First-principles data

LDA gives a 2D sheet of PdTaTe₅ (Cmcm) (2-layer-thick film) an E_vac − E_F of 5.0 eV. PBEsol gives the (010) surface plane of IrBa₂O₃ (Immm) (d_slab = 6.0 Å) an E_vac − E_F of 3.1 eV. HSE06 gives a (100) film of TaVMo (about 8 Å thick (on the ordered crystal's own axes)) an E_vac − E_F of 3.8 eV. PBEsol gives the (100) surface plane of Ga₃Re (P4₂/mnm) (d_slab = 6.5 Å) an E_vac − E_F of 4.3 eV. r2SCAN predicts that the (001) surface plane of HfB (hafnium monoboride) (Cmcm) (d_slab = 9.6 Å) has an E_vac − E_F of 3.3 eV. r2SCAN+SOC predicts that the (100) surface plane of RuV₇ (I4/mmm) (d_slab = 10.5 Å) has an E_vac − E_F of 4.8 eV. MVS predicts that the (111) surface of Co (Fm-3m) (10.0 Å film) (remark: doubtful) has an E_vac − E_F of 5.0 eV. In the lab, Co (fcc, Fm-3m) shows a work function of 5 eV. TASK gives the (100) surface of YCuSb2 (P4/nmm) (10.6 Å film) an E_vac − E_F of 4.1 eV.